Simulation summary

hexagonal MoSi2(10-11) surface reaction NH3(ad) + F(ad) → NH2(ad) + HF(ad) (Si termination) | RPBE//rev-vdW-DF2 | E_act vs. separately adsorbed reactants: 1.20 eV
amorphous phase of In-Ga-Zn-O with 2:3:1 cation stoichiometry, O atom (bonded to 3 Ga; 2.62 Å from the defect) at an O vacancy holding one H (charge +1; as H on metal; the missing O was bonded to 1 In, 2 Ga and 1 Zn; nearest metals Ga at 2.0 Å, Ga at 2.2 Å, Zn at 2.2 Å, In at 2.6 Å and Ga at 2.9 Å) | r²SCAN (remark: such values missed their lab check; a learned potential made the glass; includes a lasting rearrangement of the glass) | C_Q(¹⁷O): 6.01 MHz | quadrupolar asymmetry: 0.35